Simulation summary

4H-SiC, silicon self-interstitial, 4H polytype, charge 0, Cs symmetry, local vibrational mode: the 4th highest of 4 found about its light atoms, mostly of atoms other than the defect's Si, in a phonon gap; r2SCAN meta-GGA (remark: its lab check passed, but had no case like this; further local modes may be missing); change in harmonic wavenumber when the defect's silicon-28 atom is replaced by silicon-30: -0.5 cm^-1